Formula & Space group & Theory & Result \\
\hline
NbMoRuC & P-6m2, #187 & GGA-PBEsol & c$_{33}$ 495.4 GPa; c$_{44}$ 86.28 GPa; ν$_{VRH}$ 0.311; aggregate compressional wave velocity V$_{P}$ 6.752 km/s; transverse acoustic velocity v$_{T}$ in polycrystalline form 3.537 km/s; Debye temperature from elastic constants 500.1 K \\
HfNb$_{3}$B$_{8}$ & P6/mmm, #191 & GGA-PBEsol & c$_{33}$ 460.6 GPa; c$_{44}$ 249.3 GPa; max. Γ phonon freq. (computed cell) 813.8 cm-1; ν$_{VRH}$ 0.191; aggregate compressional wave velocity V$_{P}$ 8.565 km/s; transverse acoustic velocity v$_{T}$ in polycrystalline form 5.294 km/s \\